Calculated properties

Ba₂TiNbO₆ (#225)
functional: LDA
formation energy: -3.44 eV per atom

TiMoN₂ (#174)
functional: optB88-vdW
remark: doubtful: it includes the strain energy of another functional's geometry
formation energy: -1.32 eV per atom

AgPd₆AuSn₄ (#12)
functional: PET-OMAD-S (machine-learned potential)
formation energy: -0.45 eV per atom

Cu₂H (#12)
functional: PET-OMAD-S (machine-learned potential)
formation energy: 0.04 eV per atom

AgNi2Al3 (P2/m)
functional: LAK
remark: doubtful: it includes the strain energy of another functional's geometry
formation energy: -0.25 eV per atom

La₂CoSiO₆ (#123)
functional: PBEsol
formation energy: -2.79 eV per atom

W₃GeV₅ (#42)
functional: PBE
formation energy: -0.04 eV per atom

In3GaNAs3 (Pmm2)
functional: PET-OMAD-S (machine-learned potential)
formation energy: -0.07 eV per atom

LaBi₂Pb (#123)
functional: BLYP
formation energy: -0.44 eV per atom

A15 V₃Ga (#223)
functional: SevenNet-l3i5 (machine-learned potential)
formation energy: -0.17 eV per atom

cubic CsPbBr3 (Pm-3m)
functional: SCAN
formation energy: -1.55 eV per atom

Cr₂Se₃ (#148)
functional: AM05
remark: doubtful: it includes the strain energy of another functional's geometry
formation energy: -0.45 eV per atom
expt.: Cr2Se3 (phase not stated): formation enthalpy = -268 kJ/mol, or -0.556 eV/atom (derived from transport rate data, chemical transport rates)

Ca₂BiNbO₆ (#123)
functional: PBE
formation energy: -2.13 eV per atom

ZrTaC₂ (#123)
functional: PET-OMAD-S (machine-learned potential)
formation energy: -0.85 eV per atom

ordered Mg₀.₇₅Zn₀.₂₅O (#65)
functional: PBE
formation energy: -2.23 eV per atom

Fe₂Co₃Pt₃ (#69)
functional: PBEsol
formation energy: -0.11 eV per atom